r2SCANh gives ZnMoN2 (P63mc) a calculated band gap E_g of 0.56 eV.
DFT-r2SCAN predicts that a (211)-oriented surface of A15 IrNb3 has a surface energy σ of 2.82 J/m^2.
DFT-HSE06 predicts that AgAlTe4Zn2 (I-42m) has a calculated E_g (direct) of 2.01 eV and a calculated fundamental gap including spin–orbit effects of 1.76 eV.
DFT-PBEsol gives NiAs-type ScTe (P63/mmc) a density of 5.84 g/cc, an E_hull (compound itself excluded from the hull) of -22 meV per atom and a N(E_F) of 0.79 per eV per atom. In experiments on ScTe (P63/mmc), the density is 5.65 g/cm³ (hexagonal, 298 K).
DFT-HSE06 gives La3N3O2Si (Fmm2) a magnetic moment of 0.00 μB per atom.
DFT-r2SCAN gives a (111)-oriented surface of Heusler AlCo2Nb (Fm-3m) a work function Φ of 4.55 eV.
DFT-r2SCAN predicts that a (010)-oriented surface of In5Ni3Tm2 (Cmc21) (no spin) has a surface energy σ of 1.05 J/m^2.
DFT-r2SCAN gives BeCdSi2P4 (I-4) a magnetic moment of 0.00 μB per atom.
DFT-r2SCAN gives KNaLaNbO5 (P4/nmm) a magnetic moment of 0.00 μB per atom.
DFT-r2SCAN gives the (112) surface of Ta2Si (I4/mcm) a surface energy σ of 2.66 J/m^2.
DFT-r2SCAN gives Cr3S5Tl (C2/m) a formation energy per atom of -1.00 eV per atom.
r2SCAN+U predicts that CuO7P2Zn (C2) has a maximum atomic magnetic moment μ_max of 0.77 μB, a magnetization of 0.00 T and an energy of the lowest non-ferromagnetic order relative to the ferromagnetic state of -4 meV per magnetic atom.
DFT-r2SCAN gives O6Sc3Ti (R3) an average volume per atom of 11.4 Å³ per atom.
DFT-r2SCAN predicts that AlMnTa (Imma) has a density of 9.72 g/cc, an E_hull (compound itself excluded from the hull) of -23 meV per atom, a cohesive energy of 5.24 eV per atom and a N(E_F) of 0.25 per eV per atom.
DFT-r2SCAN gives a (10-11)-oriented surface of IrPr2Si3 (P6/mmm) a work function Φ of 3.13 eV.
HSE06 with spin-orbit coupling gives Ag2SnTe4Zn (I-4) a HSE06+SOC band gap of 0.65 eV and an E_inv (HSE06, negative for inverted bands) of 0.65 eV.
DFT-r2SCAN gives a (01-12)-oriented surface of Cr3LuMg2S8 (R-3m) a surface energy σ of 0.69 J/m^2.
DFT-r2SCAN gives a (10-1)-oriented surface of GaSnY2 (P21/m) a work function Φ of 2.73 eV.
DFT-HSE06 predicts that MoO3Y (Pnma) has a maximum atomic magnetic moment μ_max of 1.57 μB, a magnetization of 0.00 T and an energy of the lowest non-ferromagnetic order relative to the ferromagnetic state of -123 meV per magnetic atom.
DFT-HSE06 gives Cs2GeLi2O4 (P-1) a calculated E_g (direct) of 5.42 eV and a calculated fundamental gap including spin–orbit effects of 5.32 eV.
DFT-r2SCAN predicts that Cu2Se2Sr (P-3m1) has a formation energy per atom of -0.98 eV per atom.
AMSET (on r2SCAN's bands) predicts that CuGa3P2Se2 (P-4m2) has an electron mobility μ_n in the solar cell of 1101.9 cm² V⁻¹ s⁻¹ and a hole mobility in the cell of 99.8 cm² V⁻¹ s⁻¹.
DFT-r2SCAN gives a (100)-oriented surface of AlCo3Mn2 (Cmmm) a surface energy σ of 2.42 J/m^2.
r2SCAN+U gives V3Si2O8 (Pc) a bulk modulus K of 186 GPa.